formula  system  functional  remark  transition level above valence band of 4H-SiC (0/-1) [eV]
V_C + H near the SiO$_{2}$/4H-SiC interface (polar faces)  d = 3.8 Å into 4H-SiC, interface 1: SiO$_{2}$/Si-face 4H-SiC(0001)  TASK  one site in one model; the passivant doesn't stay bonded at the defect; the same calculation in HSE06 missed its lab check  1.99